Within PBEsol, ordered Ti0.375Hf0.25Zr0.375Si (space group Pmm2) is found to have an electronic density of states near the Fermi level (within about 0.4 eV) of 0.552 states/eV per atom. Within PBE+D3(BJ), Cu2ISb (space group P3m1) (on the lattice of Cu2SbBr) is found to have an electronic density of states near the Fermi level (within about 0.4 eV) of 0.412 states/eV per atom. Re3Se2Te6W (space group P3m1) was studied in optB88-vdW, where its electronic density of states near the Fermi level (within about 0.4 eV) equals 0.632 states/eV per atom, its DOS spin polarization near EF equals 16.09 % and its maximum local spin moment equals 0.685 Bohr magnetons. Within optB88-vdW, ordered W0.25Mo0.75Se0.25Te1.75 (space group Pm) is found to have an electronic density of states near the Fermi level (within about 0.4 eV) of 0.310 states/eV per atom. Within LDA, gray antimony (Sb) (remark: doubtful) is found to have an electronic density of states near the Fermi level (within about 0.4 eV) of 0.168 states/eV per atom. Fe2Ni9Pd (space group Cmmm) was studied in PBEsol, where its electronic density of states near the Fermi level (within about 0.4 eV) equals 1.052 states/eV per atom, its DOS spin polarization near EF equals -53.10 % and its maximum local spin moment equals 2.801 Bohr magnetons. Co7Mo3Ti3 (space group R3m) was studied in PBEsol, where its electronic density of states near the Fermi level (within about 0.4 eV) equals 1.207 states/eV per atom. Within LDA, Cu2GeSe3 (space group Cm) is found to have an electronic density of states near the Fermi level (within about 0.4 eV) of 0.401 states/eV per atom. Mo3NbS8 (space group Pmm2) (+1.5% uniaxial strain along [001]) was studied in LDA, where its electronic density of states near the Fermi level (within about 0.4 eV) equals 0.234 states/eV per atom. CrN4Nb2W (space group Amm2) was studied in PBEsol, where its electronic density of states near the Fermi level (within about 0.4 eV) equals 0.397 states/eV per atom, its DOS spin polarization near EF equals 42.85 %, its maximum local spin moment equals 1.334 Bohr magnetons and its ΔE relative to the Fmm2 configuration equals 4.495 meV/atom. MoS4Ta (space group C2/m) was studied in PBE+D3(BJ) (remark: doubtful), where its electronic density of states near the Fermi level (within about 0.4 eV) equals 0.426 states/eV per atom. CoSiV (space group Pnma) (+1% biaxial strain in the (001) plane, other dimensions held) was studied in PBE, where its electronic density of states near the Fermi level (within about 0.4 eV) equals 0.817 states/eV per atom, its E_strain equals 3.385 meV/atom and its average in-plane stress (tensile positive) equals 4.518 GPa. WFe (space group Cmmm) (-3.6% biaxial strain in the (001) plane, other dimensions held) was studied in PBEsol, where its electronic density of states near the Fermi level (within about 0.4 eV) equals 0.808 states/eV per atom, its maximum local spin moment equals 1.756 Bohr magnetons, its E_strain equals 81.60 meV/atom and its average in-plane stress (tensile positive) equals -29.59 GPa. Within PBE+D3(BJ), SSeTa (space group R3m) is found to have an electronic density of states near the Fermi level (within about 0.4 eV) of 0.464 states/eV per atom. Sc2Bi2AsCl (space group P3m1) was studied in r2SCAN+rVV10, where its electronic density of states near the Fermi level (within about 0.4 eV) equals 0.705 states/eV per atom. ordered W0.25Mo0.75Te2 (space group Pm) (-2% biaxial strain in the (001) plane) was studied in PBE+D3(BJ), where its electronic density of states near the Fermi level (within about 0.4 eV) equals 0.337 states/eV per atom, its E_strain equals 9.470 meV/atom and its average in-plane stress (tensile positive) equals -2.860 GPa.